DFT results

* InGaZnO<sub>4</sub> in a low-density amorphous state at 4.75 g/cm³, Zn atom (neighbours O at 1.85, 1.88 and 1.89 Å; nearest metal Zn at 2.73 Å; 2.55 Å from the defect) at an O vacancy with two H 3.0 Å away (charge +1; as H2; the missing O was bonded to 1 Ga and 2 Zn; the metals nearest to the vacant site are Ga at 1.8 Å, Zn at 2.6 Å, Zn at 2.8 Å, In at 3.1 Å and Ga at 3.7 Å): HSE06 on r2SCAN geometries (remark: a learned potential made the glass; the structure isn't a minimum in HSE06; this form is never the stable one in HSE06) net s spin on the atom (in its PAW sphere) 0.000 electrons, net p spin on the atom (in its PAW sphere) 0.003 electrons, net d spin on the atom (in its PAW sphere) 0.006 electrons